First-principles data

Crystal	System	Functional	Remark	Result
the reaction SiClOH* → OH* + SiCl* on Si-terminated tetragonal MoSi2(112)	-	rev-vdW-DF2	not checked against measurements; the surface itself rearranges	reaction energy with each species adsorbed separately -0.17 eV
dissociation of adsorbed C2H2 into 2 adsorbed CH on Mo(321)	-	r2SCAN+rVV10//rev-vdW-DF2	not checked against measurements	reaction energy with each species adsorbed separately 0.17 eV
Ru(0001) with a terrace F coverage of 1.0 nm⁻²	etch step *Ru + *F → RuF(g) (the Ru is an adatom, and takes F from the terrace), 1.01 nm² supercell	RPBE//r2SCAN+rVV10	not checked against measurements; its electronic state is in doubt; the open-shell product is less sure	reaction energy with the separated products as the final state 4.06 eV; energy of the desorbed gaseous product relative to its adsorbed state 3.95 eV; E_des of the product from its lowest-energy adsorbed state found 5.04 eV
reaction Ti(CH3)2(Cp)* → Ti(CH3)2* + (Cp)* on Si-terminated C54-TiSi2(111)	-	r2SCAN+rVV10//rev-vdW-DF2	this method puts whole depositions too far uphill; the surface itself rearranges	reaction energy with each species adsorbed separately 0.51 eV
amorphous HfO2 with 6.7 OH per nm²	reaction O-[C3H9Si]* + Hf(NMe2)4 → O-Hf(NMe2)3* + [C3H9Si]NMe2 (Hf(NMe2)4 = tetrakis(dimethylamido)hafnium) at a full inhibitor layer of hexamethyldisilazane (bound by SiMe3(NHSiMe3) + H* → SiC3H9* + SiC3H11N; 2.5 per nm²), 1.19 nm² cell	HSE06-D3(BJ)//r2SCAN+rVV10	not checked against measurements; one patch of a glass that a learned potential made; other bonds change too	final-state energy with products adsorbed, relative to reactants at infinite separation -0.30 eV; ΔE_r for non-interacting reactants going to non-interacting products -0.28 eV
methylated amorphous SiO2 (a model of SiOCH), with 2.8 Si-CH3 and 1.4 OH per nm²	reaction O-H* + Si3H8 → O-SiH2(SiH3)* + SiH4, 1.45 nm² cell	HSE06-D3(BJ)//r2SCAN+rVV10	not checked against measurements; one patch of a glass that a learned potential made; the slab may have a lower form	final-state energy with products adsorbed, relative to reactants at infinite separation -1.31 eV; ΔE_r for non-interacting reactants going to non-interacting products -1.11 eV; energy cost of desorbing the volatile by-product 0.21 eV
elementary step SiF2* + * → SiF* + F* on Ir(211)	-	optB88-vdW//rev-vdW-DF2	not checked against measurements	reaction energy with each species adsorbed separately 0.21 eV
Si(111) terminated with one H per outermost Si atom	etch step (*Si)GeI3 + I(g) → *Si• + GeI4(g) (I• breaking the last Ge-Si back bond, from the Ge side), 1.15 nm² supercell	HSE06-D3(BJ)//r2SCAN+rVV10	not checked against measurements; without the halogen atom's spin-orbit coupling	energy change of reaction, separated reactants to products after desorption 0.38 eV